First-principles data

Task: estimate the r²SCAN+rVV10 with HSE06 band edges result for the AlSb(100) [F-43m]/SnO(001) [P4/nmm] interface.
Answer: valence band step from SnO to AlSb 0.30 eV and conduction band step from SnO to AlSb 1.61 eV